Al2 La1 Mg4 (Cmmm) was studied in DFT (r2SCAN), where its volume-normalized absorption cross section of a small nanosphere in water (400–700 nm) equals 12 μm²/μm³ and its volume-normalized absorption cross section of a small nanosphere in water (700–1350 nm) equals 4.0 μm²/μm³.

Ca2Zn3Ga5 (Ibam) was studied in DFT (r2SCAN), where its volume-normalized absorption cross section of a small nanosphere in water (400–700 nm) equals 12 μm²/μm³ and its volume-normalized absorption cross section of a small nanosphere in water (700–1350 nm) equals 5.8 μm²/μm³.

Within r²SCAN+rVV10, Ca2Sc2Bi2P (I4/mmm) is found to have a volume-normalized absorption cross section of a small nanosphere in water (400–700 nm) of 12 μm²/μm³ and a volume-normalized absorption cross section of a small nanosphere in water (700–1350 nm) of 4.9 μm²/μm³.

Ru2RhAl3 (P4/mmm) was studied in DFT (r2SCAN), where its volume-normalized absorption cross section of a small nanosphere in water (400–700 nm) equals 22 μm²/μm³ and its volume-normalized absorption cross section of a small nanosphere in water (700–1350 nm) equals 8.4 μm²/μm³.

Within DFT (r2SCAN), Al2 Ca1 Ir1 Rh1 (P4/nmm) is found to have a volume-normalized absorption cross section of a small nanosphere in water (400–700 nm) of 16 μm²/μm³ and a volume-normalized absorption cross section of a small nanosphere in water (700–1350 nm) of 5.3 μm²/μm³.

Within DFT (r2SCAN), Ga1 Sn1 Zn1 (F-43m) is found to have a volume-normalized absorption cross section of a small nanosphere in water (400–700 nm) of 9.9 μm²/μm³ and a volume-normalized absorption cross section of a small nanosphere in water (700–1350 nm) of 1.3 μm²/μm³.

Zr3Pt2In3 (P-62m) was studied in DFT (r2SCAN), where its volume-normalized absorption cross section of a small nanosphere in water (400–700 nm) equals 14 μm²/μm³ and its volume-normalized absorption cross section of a small nanosphere in water (700–1350 nm) equals 3.6 μm²/μm³.

As2 Ni1 Rh1 Sr1 (I-4m2) was studied in DFT (r2SCAN), where its volume-normalized absorption cross section of a small nanosphere in water (400–700 nm) equals 25 μm²/μm³ and its volume-normalized absorption cross section of a small nanosphere in water (700–1350 nm) equals 9.2 μm²/μm³.